Calculated properties

Within r2SCAN, Zr2WNi9 in P-4m2 is found to have a density of 9.85 g/cm³, an energy above competing phases of 97 meV/atom, a cohesive energy of 5.32 eV/atom and a states at Fermi level of 0.67 per eV per atom.
Within r2SCAN, L12 LuAl$_{3}$ is found to have a density of 5.91 g/cm³, an energy above competing phases of -42 meV/atom, a cohesive energy of 4.23 eV/atom and a states at Fermi level of 0.28 per eV per atom.
α-Sr$_{3}$(PO$_{4}$)$_{2}$ in R$\bar{3}$m, No. 166 was studied in PBE, where its density equals 4.37 g/cm³, its energy above competing phases equals -17 meV/atom and its cohesive energy equals 5.71 eV/atom. When it is measured, the density is 4.53 g/cm³ (trigonal).
Within r2SCAN+U+rVV10, CoO(OH)2 in P212121 is found to have a density of 4.28 g/cm³ and an energy above competing phases of 149 meV/atom.
Within r2SCAN+rVV10, Ag2S4O13 in C2 is found to have a density of 3.10 g/cm³, an energy above competing phases of 49 meV/atom and a cohesive energy of 4.02 eV/atom.
SrCrO$_{4}$ in I4$_{1}$/amd, No. 141 was studied in PBE, where its density equals 3.53 g/cm³, its energy above competing phases equals -182 meV/atom and its cohesive energy equals 5.47 eV/atom. Experimentally, SrCrO4 (monoclinic, P21/c) has a density of 3.9 g/cm³ (288 K).
Within r2SCAN+rVV10, MnNiSn$_{4}$ in I4/mcm, No. 140 is found to have a density of 8.06 g/cm³, an energy above competing phases of 92 meV/atom, a cohesive energy of 3.72 eV/atom and a states at Fermi level of 0.37 per eV per atom.
PtIBr in P2$_{1}$/c, No. 14 was studied in r2SCAN+D4, where its density equals 7.30 g/cm³ and its energy above competing phases equals 4 meV/atom.
K$_{2}$MnCl$_{6}$ in Fm$\bar{3}$m, No. 225 was studied in r2SCAN+U+rVV10, where its density equals 2.62 g/cm³ and its energy above competing phases equals -38 meV/atom. As measured, K2MnCl6 (Fm-3m) has a density of 2.56 g/cm³ (K2PtCl6 type, powder, X-ray density).
Within r2SCAN+rVV10, KAuTe in Pmma, No. 51 is found to have a density of 6.13 g/cm³ and a cohesive energy of 3.13 eV/atom.
Within r2SCAN, LiCo$_{2}$O$_{3}$ in Immm, No. 71 is found to have a density of 5.45 g/cm³, an energy above competing phases of 126 meV/atom, a cohesive energy of 4.70 eV/atom and a states at Fermi level of 0.23 per eV per atom.
Within r2SCAN+rVV10, Ra4AcSbPo4 in I4/m is found to have a density of 7.35 g/cm³, an energy above competing phases of 67 meV/atom and a cohesive energy of 3.95 eV/atom.